Calculated properties

DFT-r2SCAN gives transgranular (lattice) diffusion of Nb in fcc Rh (remark: this method missed its lab check) an excess energy of Nb on a substitutional site over the most favorable Nb configuration there of 0.00 eV and a substitutional niobium–rhodium vacancy pair energy relative to the most stable niobium state there of 1.70 eV.